Calculated properties

bare silicon (001) wafer surface, 2×1 reconstructed, reaction BH3(g) → BH2* + H* (dissociative adsorption) at neighbouring atoms of two dimers in one row (bare Si and bare Si), 2.36 nm² surface cell by r2SCAN+rVV10 (remark: the path was followed in a higher electronic state) => formed B-Si bond length in the final state (FS) 1.92 Å, formed H-Si bond length in the final state (FS) 1.49 Å
3C-SiC [F-43m], Be on C's site, neutral, 2 unpaired electrons by HSE06 hybrid DFT (remark: from a small supercell, whose images affect the defect strongly) => Be self-force constant along the softest principal axis 12.5 eV/Å², intermediate principal value of the onsite force-constant tensor Φii of the beryllium atom 12.6 eV/Å², maximum principal value of the onsite force-constant tensor Φii of the beryllium atom 21.1 eV/Å²
tetragonal magnesium difluoride, Ga incorporated on the Mg sublattice, Δμi = 0 for all elements, relative to the elemental phases by HSE06 hybrid DFT (remark: not checked against measurements) => defect formation enthalpy with the Fermi energy at midgap 3.23 eV, preferred defect charge q with the electron chemical potential at mid-gap 1 e, E_form at the VBM (q = +1) -1.50 eV, E_form at the VBM (q = -1) 12.62 eV
Pt(OH)2 + O⁺ + 2e⁻ channel in the electron ionization of gas-phase PtO(OH)2 by PBE0-D3(BJ)//ωB97X-D3(BJ) (remark: not checked against measurements; a ground state's spin is unsure) => thermochemical threshold Eth(0 K) 16.83 eV
alpha-aluminium oxide [R-3c, No. 167], O-site vacancy complexed with Mg incorporated on the Al sublattice, charge 0, spin 1/2, about C1 symmetry, nucleus: Al with 5 O at 1.80 to 1.96 Å, 2.91 Å from the atom with the most spin by PBEsol on HSE06 geometries (remark: the isotropic part lacks core polarization) => isotropic component of the aluminum-27 hyperfine interaction 64.0 MHz, b(²⁷Al) = (A∥ − A_iso)/2 8.07 MHz
germanium (Ge), substitutional Si complexed with substitutional N, at the measured lattice, charge 0, Cs symmetry, local vibrational mode: the 5th highest of 5 by r2SCAN meta-GGA => isotopic shift in harmonic frequency on replacing the defect's ¹⁴N with ¹⁵N -1.9 cm^-1, ²⁸Si→³⁰Si isotope shift of the harmonic frequency for the defect's Si atom -6.3 cm^-1
Cu substituting for W at the coincidence interface of tetragonal WSi2(110) with Ti-terminated TiN(111), one solute atom per 0.71 nm², matched at 4:9 surface cells, rotated by 0.2°, TiN strained by 1.2% and 0.4% by r2SCAN meta-GGA (remark: this method missed its lab check; an idealized interface, with no sites tried inside the TiN; the conductor would break within itself first) => Rice-Wang strengthening energy per solute atom (positive = strengthening, negative = embrittling), solute remaining on the TiN surface 0.73 eV, change in Griffith work of interfacial separation due to the solute, per unit area, solute on the TiN free surface after cleavage 0.16 J/m^2
zincblende Al0.83Sc0.17N with 8.33% Lu cation substitution, relaxed lattice parameters and positions (zero stress), one Al36Sc8Lu4N48 SQS, no configurational averaging by HSE06 on r2SCAN+rVV10 geometries (remark: this method missed its lab check) => calculated band gap Eg (counting any defect levels) 4.13 eV
YAG (Y3Al5O12) [Ia-3d], Zr on Y's site by HSE06 hybrid DFT (remark: less sure for a partly filled d or f shell; a charge may not be stable; the carriers may be the host's own; the host's gap may be too narrow; this method missed its lab check) => (0/−1) charge transition level above the VBM 6.25 eV, (0/−1) charge transition level below the CBM 0.05 eV
amorphous Si3N4 with 4.3 NH2 and 4.3 NH per nm², reaction BuSH → SBu* + H* (by S-H scission, opening one of the surface's Si-N bonds; BuSH = butanethiol), 1.16 nm² cell by r2SCAN+rVV10 (remark: not checked against measurements; its edge-sharing tetrahedra may be unusually reactive; one patch of a glass that a learned potential made; the slab has a lower form) => reaction energy to the adsorbed products, relative to the separated reactants -0.73 eV
a-In2O3, O atom (bonded to 3 In; 3.35 Å from the defect) at an O vacancy holding one H (charge +1; as H on metal; the missing O was bonded to 4 In; nearest metals In at 2.2 Å, In at 2.2 Å, In at 2.4 Å, In at 2.6 Å and In at 3.6 Å) by r2SCAN meta-GGA (remark: such values missed their lab check; a learned potential made the glass; includes a lasting rearrangement of the glass) => ¹⁷O NMR quadrupolar coupling parameter C_Q 3.78 MHz, EFG asymmetry parameter η 0.24
gaseous C2Cl4, name: tetrachloroethylene by ωB97M-V without VV10//ωB97X-D3(BJ) => total dipole moment 0.00 D, isotropic static electronic polarizability 12.4 Å3
gallium(III) arsenide (GaAs), H interstitial defect complexed with an As-site vacancy, charge-state-specific ground-state geometry by DD-r2SCAN => lowest principal elastic dipole moment at charge 0 (positive sign: defect expands the lattice) -13.3 eV, second-largest principal component of the elastic dipole tensor for charge state 0 (positive if the defect expands the lattice) -3.3 eV, largest principal value of the elastic dipole tensor in charge state 0 (positive for lattice expansion) 3.3 eV
H-terminated AlN(0001), reaction GaCl3(g) + H* → GaCl2* + HCl(g) (exchange with a surface group; the molecule's Cl atom bonds to the surface group's H atom, and the rest of the molecule stays on the surface) at a surface Al atom, 0.75 ML H coverage, 1.00 nm² surface cell by transition-state theory on RPBE//r2SCAN+rVV10 (remark: not checked against measurements) => log10 of the gas-surface reaction rate in s⁻¹ per free site at a reactant gas pressure of 1 Torr and 1100 °C -0.4, log10 of the gas-surface reaction rate in s⁻¹ per free site at a reactant gas pressure of 1 Torr and 1350 °C 0.1, log10 of the gas-surface reaction rate in s⁻¹ per free site at a reactant gas pressure of 1 Torr and 1600 °C 0.4, log10 of the surface reaction rate constant in s⁻¹, starting from the adsorbed state, at 1100 °C 7.7, log10 of the surface reaction rate constant in s⁻¹, starting from the adsorbed state, at 1350 °C 8.6, log10 of the surface reaction rate constant in s⁻¹, starting from the adsorbed state, at 1600 °C 9.3
adsorbate-free Co(0001), Si atom (in C6H18N3Si; bonded to 3 N, and to 3 Co of the surface) of reacted SiH(NMe2)3 (split into C6H18N3Si (on Co) and H (on Co)), θ = 1.19 nm⁻² by r2SCAN+rVV10 (remark: other products may be lower) => smallest bonded Si–N distance 1.74 Å, Si-N bond length (max) 1.82 Å, closest Si–Co contact distance to the surface 2.31 Å, longest Si–Co(surf) bond length 2.57 Å, vertical distance above the highest heavy atom of the adsorbate-free surface 2.1 Å
simulation model 2 of a non-crystalline SiO2 layer over non-crystalline InGaZnO4, O atom (bonded to 2 Si at 1.59 to 1.63 Å with an angle of 132°; 4.6 Å into the amorphous SiO2 from the interface) in a stack by HSE06 hybrid DFT (remark: one small model of the interface) => O IAO charge (ground state) -0.93 e